Calculated properties

HgLi2Te2 (space group I-42d) was studied in r2SCAN+rVV10, where its net spin moment equals 0.00 Bohr magnetons per atom.